Calculated properties

LAK on r²SCAN geometries run on amorphous InGaZnO4 (a-InGaZnO4), O atom (bonded to 2 Ga and 1 Zn; 3.32 Å from the defect) at an O vacancy holding one H (charge -1; as H on metal; the missing O was bonded to 2 In and 1 Ga; nearest metals In at 1.9 Å, In at 2.5 Å, Ga at 3.1 Å, Ga at 3.7 Å and Ga at 3.8 Å) (remark: such values missed their lab check; a learned potential made the glass; it may ionize in a larger cell; metals trap two of the electrons, and in HSE06 such forms are almost never as stable as charge +1; the sign means little, as η is near 1) finished: ¹⁷O quadrupole coupling C_Q (eQV_zz/h) = -4.72 MHz
r2SCAN meta-GGA run on 4H-SiC (space group P63mc, hexagonal), W substitutional on Si (W_Si), 4H, Si(k) site, neutral charge state, 2 unpaired electrons finished: smallest eigenvalue of the on-site force-constant matrix of W = 19.4 eV/Å², on-site force constant of W along the intermediate principal axis = 28.3 eV/Å², on-site IFC of W (stiffest axis) = 28.3 eV/Å²
RPBE-D3//r²SCAN+rVV10 run on COS adsorbed on α-cristobalite SiO2(101) with 4.9 single silanols per nm², coverage 0.61 per nm², intact (remark: the same calculation in r2SCAN+rVV10 missed its lab check) finished: adsorption energy, defined as E(adsorbate/surface) − E(surface) − E(free adsorbate) = -0.26 eV
PBE0-D3(BJ)//ωB97X-D3(BJ) run on gas-phase ion-pair formation e⁻ + Si(OH)3(OMe) → Si(OH)3⁺ + OCH3⁻ + e⁻ (remark: not checked against measurements) finished: minimum energy thermochemically required for the reaction at 0 K = 10.43 eV
rev-vdW-DF2 run on Ir(C2H4)F5 adsorbed on IrAl(110) exposing both Al and Ir atoms (remark: this method missed its lab check; some starts fell apart, so it may be short-lived) finished: formation energy (reference phases: Ir(s), CH4(g), HF(g), H2(g)) = 2.53 eV
DFT-LDA run on C54 TiSi2 (011) twin boundary with Mn substituting for Ti, areal solute density 3.53 atoms/nm², lattice parameters ordered a < b < c (remark: the solute's site lies off the boundary plane; the functionals differ on the solute's moment) finished: magnetic moment of the Mn solute = 0.00 Bohr magnetons
HSE06 hybrid DFT run on Hf on W's site beside a vacancy of Se in free-standing monolayer 2H-WSe2 (remark: such sites, shapes and spins missed their lab check) finished: distance from Hf to the nearest Se atom, charge state q = +1 = 2.63 Å, Bader partial charge on the Hf atom, cell charge +1 = 1.82 e, distance from Hf to the nearest Se atom, charge state q = 0 = 2.61 Å, Bader partial charge on the Hf atom, cell charge 0 = 1.80 e, μ_spin, net, at charge -1 = 1 Bohr magnetons, distance from Hf to the nearest Se atom, charge state q = -1 = 2.60 Å
optB88-vdW//rev-vdW-DF2 run on the reaction Ti(CH3)2* → Ti(CH2)(CH3)* + H* on Si-terminated TiSi(210) (axes b < c < a) (remark: the same calculation in rev-vdW-DF2 missed its lab check) finished: activation energy from the adsorbed reactant = 1.08 eV